Simulation summary

Y₂Ni₄CuP₃ (P-4m2), point defect Vac_P[0] (5-fold site), simulation box of 40 atoms by HISS => density of states within about 0.4 eV of the Fermi level 0.284 states/eV per atom
Ag12CuIn3 (P4/mmm) by r²SCAN => lattice constant a 4.218 Å, lattice constant c 15.94 Å
TiCo3Al2 (P4/mmm), (110) surface, 4.1 Å film by GGA-PBEsol => mean distance to the nearest neighbour 2.419 Å, distance between the film's outermost nuclei 2.323 Å, shortest distance between two atoms 2.384 Å
chalcopyrite BeGeN₂, (110) slab, 8.9 Å thick layer by HSE => electron affinity 3.34 eV
ScAuSnS₄ (Imma) by GGA-PBEsol => density 5.414 g/cm³, mean distance to the nearest neighbour 2.472 Å, lattice constant a 7.444 Å, lattice constant b 7.566 Å, lattice constant c 10.65 Å, mean distance from Au to its 4 nearest neighbours 2.438 Å
Co₃Sn₂ (C2/m), point defect Sb_Sn (6-fold site), substitution level 1/12 by GGA-PBEsol (remark: doubtful: it relaxed to a cell whose proportions differ from the given one's by over 8%) => density of states within about 0.4 eV of the Fermi level 1.296 states/eV per atom, spin polarisation near the Fermi level -26.72 %, net spin moment of the cell 5.856 μB, largest spin moment on one atom 0.552 μB
Cs₂PaF₇ (C2/c), point defect Vac_F[0] (site 1 of 4), supercell size: 40 atoms, reference: pure elements by GGA-PBEsol => formation energy 4.16 eV
Co₈Ga₇Ni (Cmmm), mid pair by PBEsol+DMFT => largest lasting moment of a d shell in the paramagnet 0.297 μB, largest instantaneous moment of a d shell 1.399 μB
dicobalt boride (I4/mcm), point defect Ti_Co, substitution level 1/16 by BEEF-vdW => density of states within about 0.4 eV of the Fermi level 0.949 states/eV per atom, spin polarisation near the Fermi level -43.85 %, net spin moment of the cell 12.12 μB, largest spin moment on one atom 1.340 μB
NaAlPb₂O₆ (R3), point defect Vac_Pb[0] (site 1 of 2), simulation box of 40 atoms by GGA-PBEsol => net spin moment of the cell 4.001 μB, largest spin moment on one atom 0.532 μB
ZrW2Mo3N6 (P312) by GGA-PBEsol => calculated band gap 0.00 eV
Y₆NiGe₂ (P-62m) by r²SCAN => volume 25.1 Å³/atom
Ba₂UCu₂S₅ (C2/m), point defect Vac_Cu[0], simulation box of 30 atoms by GGA-PBEsol => net spin moment of the cell 5 μB, largest spin moment on one atom 1.570 μB
ordered PbTe₀.₅Se₀.₅ (Pmma) by GGA-PBEsol => density 8.198 g/cm³, mean distance to the nearest neighbour 3.161 Å, mean distance from Te to its 6 nearest neighbours 3.161 Å, mean distance from Se to its 6 nearest neighbours 3.161 Å
Ti₅IrGa₂ (I4/mmm) by GGA-PBEsol => density of states within about 0.4 eV of the Fermi level 0.829 states/eV per atom
SrCoNiP₂ (I-4m2) by HSE => density of states within about 0.2 eV of the Fermi level 0.351 states/eV per atom, spin polarisation near the Fermi level 18.30 %, largest spin moment on one atom 1.444 μB
Hf2ZrN2 (R3m), (11-20) surface, 11.2 Å film by GGA-PBEsol => density of states within about 0.2 eV of the Fermi level 0.646 states/eV per atom
Sr₂MgRhO₆ (I4/m) by MACE-MPA-0 (machine-learned potential) (remark: not the ground state) => volume 12.7 Å³/atom
ordered In₀.₄Al₀.₆P₀.₆As₀.₄ (Cm) by GGA-PBEsol => shear modulus (Hill average) 36.92 GPa, Young's modulus (Hill average) 94.78 GPa, Poisson's ratio (Hill average) 0.284, Vickers hardness (empirical estimate) 5.574 GPa
RbScHgBr₆ (P312) by GGA-PBEsol => lowest optical phonon at the zone centre (negative if imaginary) 23.25 cm⁻¹
Fe₇Co (P4/mmm) by MS0 => density of states within about 0.4 eV of the Fermi level 0.607 states/eV per atom, spin polarisation near the Fermi level 35.22 %, largest spin moment on one atom 2.569 μB
Cs2As3 (Fmmm), Si substituting for As (site 2 of 2), 1 in 18 by GGA-PBEsol (remark: doubtful: the moment doesn't fit the electron count, so bands are partly filled on this k-mesh) => net spin moment of the cell 0.651 μB, largest spin moment on one atom 0.101 μB
ordered W₀.₄Mo₀.₆S₁.₈Se₀.₂, point defect N_S (site 8 of 9) in a sheet, x_N = 5.56% by r²SCAN+D3(BJ)-ATM (remark: doubtful) => net spin moment of the cell 0.333 μB, largest spin moment on one atom 0.075 μB
Mg₄NbPd₅ (P4/mmm), (110) slab, 8.3 Å thick layer by HSE (remark: doubtful: it includes the strain energy of another functional's geometry) => surface energy 1.32 J/m2
LaNiBi (F-43m), (110) slab, 11.7 Å thick layer by rMS-RPBEl (remark: doubtful: it includes the strain energy of another functional's geometry) => surface energy 0.90 J/m2
Mn₄FeNi₅ (C2/m), point defect Vac_Ni[0] (site 3 of 3), simulation box of 30 atoms by HISS => density of states within about 0.4 eV of the Fermi level 0.108 states/eV per atom, spin polarisation near the Fermi level 98.28 %, net spin moment of the cell 72 μB, largest spin moment on one atom 4.141 μB
K2RuF2Cl4 (C2/m), Ca substituting for K, 1 in 8 by HLE16 (remark: doubtful: the moment doesn't fit the electron count, so bands are partly filled on this k-mesh) => net spin moment of the cell 3.886 μB, largest spin moment on one atom 1.708 μB
Ir4Rh (C2/m), Pd substituting for Rh, 1 in 6 by optPBE-vdW => density of states within about 0.4 eV of the Fermi level 1.043 states/eV per atom
Rb₂KNb₃O₉ (P3m1) by GGA-PBEsol => electron effective mass 0.81 m_e
ordered Hf₀.₅Zr₀.₅Si₂C₃ (Cm) by HSE => calculated band gap 1.21 eV
HfZrSn (P-62m), (10-10) slab, 13.3 Å thick layer by r²SCAN => mean distance to the nearest neighbour 2.911 Å, distance between the film's outermost nuclei 11.60 Å, shortest distance between two atoms 2.811 Å
Au₃Ag₈ (C2/m), (100) slab, 8.7 Å thick layer by r²SCAN => work function 4.22 eV